Simulation summary

Q: What does HSE give for ZrNbZn6 (P4/mmm)?
A: The ΔEf is -0.21 eV per atom.